{"formula": "InGaZnO4 (amorphous, quench rate = 270 K/ps)", "case": "In atom (bonded to 5 O; to 6 O without the defect; 3.76 Å from the defect) at an O vacancy holding one H (charge +1; as H on metal; the missing O was bonded to 1 In, 1 Ga and 2 Zn; nearest metals Zn at 1.6 Å, In at 2.2 Å, Zn at 2.6 Å, Ga at 3.1 Å and In at 3.4 Å)", "xc": "LAK on r2SCAN geometries", "remark": "such values missed their lab check, which had only other elements; a learned potential made the glass; includes a lasting rearrangement of the glass", "quadrupole coupling constant C_Q of ¹¹⁵In [MHz]": 186}